An O vacancy (charge +1; the missing O was bonded to 1 In, 1 Ga and 2 Zn; nearest metals Ga at 1.8 Å, Zn at 2.1 Å, Zn at 2.5 Å, In at 2.6 Å and Ga at 3.5 Å) in a-InGaZnO4 (cooling rate 3 K/ps) was studied in r²SCAN (remark: not checked against measurements; a learned potential made the glass; it may ionize in a larger cell; this form is never the stable one in HSE06), where its rms EPR linewidth ΔB_rms (whole pattern, In, Ga and H hyperfine structure) equals 57.5 mT, its standard deviation of the complete electron paramagnetic resonance line shape from hyperfine coupling to all indium, gallium and hydrogen nuclei but the single largest contributor equals 19.3 mT and its spin-density participation ratio normalised to a cell of about 170 atoms equals 0.055.